When a Ge dangling bond back-bonded to three Si atoms near the SiO2/relaxed Si0.75Ge0.25(001) interface (0.5 Å into the Si0.75Ge0.25 from interface 2, total charge 0, reaction: Ge• + HF → Ge-F + H) is calculated with r2SCAN + harmonic transition-state theory (remark: one path at one site in one model; the released atom ends up bonded, not free; the products have a lower arrangement; only H's modes are counted, with one too many at the saddle; no tunnelling; not checked against measurements), the hydrogen/deuterium rate ratio of the back reaction at 125 °C is 1.3 and the hydrogen/deuterium rate ratio of the back reaction at 400 °C is 1.2. When an O vacancy near the Al2O3/4H-SiC(0001) interface (3.4 Å into the amorphous Al2O3 from interface 1, the Si face, (0001), of 4H-SiC against Al2O3, total charge +1, reaction: H in the O vacancy → the vacancy + H on a nearby anion) is calculated with r2SCAN + harmonic transition-state theory (remark: one path at one site in one model; may include a change elsewhere in the stack; more than one step, with one saddle converged; the products have a lower arrangement; only H's modes are counted; no tunnelling; not checked against measurements), the hydrogen/deuterium rate ratio of the back reaction at 125 °C is 5.1 and the hydrogen/deuterium rate ratio of the back reaction at 400 °C is 2.7. When missing O atom near the interface of a SiO2 film on GaN(1-100) (0.7 Å into the amorphous SiO2 from interface 1, total charge 0, reaction: the O vacancy + H2 → 2 H on its cations) is calculated with r2SCAN + harmonic transition-state theory (remark: one path at one site in one model; an end point may not be fully relaxed; more than one step, with one saddle converged; the path dips below its end; the end differs between HSE06 and r2SCAN; only H's modes are counted; no tunnelling; not checked against measurements), the hydrogen/deuterium rate ratio of the back reaction at 125 °C is 2.0 and the hydrogen/deuterium rate ratio of the back reaction at 400 °C is 1.7. When a Ga dangling bond back-bonded to three As atoms near the Al2O3/In0.5Ga0.5As(110) interface (1.2 Å into the In0.5Ga0.5As from interface 1, the upper (110) face of In0.5Ga0.5As against Al2O3, total charge +1, reaction: Ga-H + H on an anion → bare Ga + H2) is calculated with r2SCAN + harmonic transition-state theory (remark: one path at one site in one model; an end point may not be fully relaxed; the products have a lower arrangement; only H's modes are counted, with one too many at the saddle; no tunnelling; not checked against measurements), the hydrogen/deuterium rate ratio of the back reaction at 125 °C is 1.7 and the hydrogen/deuterium rate ratio of the back reaction at 400 °C is 1.5.